Formula & Symmetry & Case & Functional & Remark & Result \\
\hline
HgPd$_2$MgSr & I$\bar{4}$m2 & keeping the SrMgPd$_2$Zn lattice & r²SCAN+SOC & - & mean density of states in a window of roughly ±0.2 eV centred on E$_F$ 0.337 states/eV per atom \\
AuCaAs & P$\bar{6}$m2 & uniaxially strained by +2.4% along [1$\bar{1}$00] & r2SCAN & - & mean density of states in a window of roughly ±0.2 eV centred on E$_F$ 0.226 states/eV per atom; average band velocity magnitude at E$_F$ 4.281 10⁵ m/s; elastic strain energy 3.502 meV/atom; uniaxial stress (tension positive) 2.019 GPa \\
MoTi$_2$Ge$_2$Si$_4$ & C222 & - & LDA & - & mean density of states in a window of roughly ±0.2 eV centred on E$_F$ 0.309 states/eV per atom \\
SnTiS3Te & P3m1 & - & LAK & - & mean density of states in a window of roughly ±0.2 eV centred on E$_F$ 0.529 states/eV per atom \\
CuAgRhY$_3$Mg$_3$ & P$\bar{6}$ & - & vdW-DF3-opt2 & doubtful & mean density of states in a window of roughly ±0.2 eV centred on E$_F$ 0.825 states/eV per atom \\
Ga$_2$V$_6$C & I4/mmm & - & r2SCAN & doubtful: the cell's symmetry or starting geometry may have kept it from a lower structure & mean density of states in a window of roughly ±0.2 eV centred on E$_F$ 0.793 states/eV per atom \\
AlIr$_6$Y$_2$ & C2/m & - & LDA & - & mean density of states in a window of roughly ±0.2 eV centred on E$_F$ 0.745 states/eV per atom \\
Sn$_2$Sc$_6$N & P$\bar{3}$m1 & - & BEEF-vdW & - & mean density of states in a window of roughly ±0.2 eV centred on E$_F$ 1.303 states/eV per atom \\